Formula  Space group  System  Functional  Remark  Magnetic moment [μB/atom]
CrPd3  I4/mmm  -0.8% biaxial strain in the (001) plane  DFT (PBEsol)  -  0.6
Sn3VSe5Te3  P3m1, trigonal  -  optB88-vdW  -  0.1
Co8Ge (cobalt germanide)  I4/mmm, tetragonal  -  DFT (PBEsol)  -  1.3
hexagonal Gd2O3  P-3m1, trigonal  (10-10)-plane biaxial strain: +1.5%  HSE06 hybrid DFT  -  2.8
Ba3SrMn2O6 (barium strontium manganese oxide)  C2, monoclinic  -  DFT-LDA  -  0.6
intermetallic PuNi5  P6/mmm, hexagonal  (0001)-plane biaxial strain: +0.5%  mBEEF  -  1.0
Ta4ReS10 (tantalum rhenium sulfide)  Cm, monoclinic  same cell size and shape as Ta4ReSe10  r2SCAN+rVV10  doubtful  0.1
Au2NiCo3Mn2N  Fmm2, orthorhombic  (001)-plane biaxial strain: -2.25%  vdW-DF-cx  -  1.1
LaCo6As2 (lanthanum cobalt arsenide)  P4/mmm, tetragonal  -  r2SCAN meta-GGA  -  1.2
BaVO3 (barium vanadium oxide)  Pm-3m, cubic  -  WC  doubtful  0.0
WFeNi6  P4/mmm  at 7.5 GPa  r2SCAN meta-GGA  -  0.7
NiAs-type CrS  -  same cell size and shape as NbS  DFT (PBEsol)  -  1.5
MnSrBaSbO6  F-43m, cubic  -  DFT (PBEsol)  -  0.4
intermetallic MnAu6Li  C2/m, monoclinic  -  r2SCAN meta-GGA  -  0.6
MnTiHfPb3O9  P3m1, trigonal  -  mBJ  -  0.2
Li2RuBr6  R-3  -  HSE06 hybrid DFT  -  0.2
intermetallic WFeCo4Al2  R-3m, rhombohedral  -  DFT (PBEsol)  -  0.9
Cd3MnTe4  R3m  spins alternating (0001) planes  TASK  -  0.0
CsCl-type NpAs  Pm-3m  -  rVV10  -  2.0
V2SnTe3Se3  P3m1, trigonal  -  DFT-LDA  -  0.2
CdGd3O  R-3m  -3% uniaxial strain along [0001]  HSE06 hybrid DFT  -  0.0
intermetallic FeCo4Pt6Mn  Pmm2, orthorhombic  -  vdW-DF2  -  1.2
intermetallic Fe3Co3Ni2  Fmmm, orthorhombic  -  HSE06 hybrid DFT  -  1.9
Fe2CrCSn  P4/mmm  -  r2SCAN+SOC  -  0.9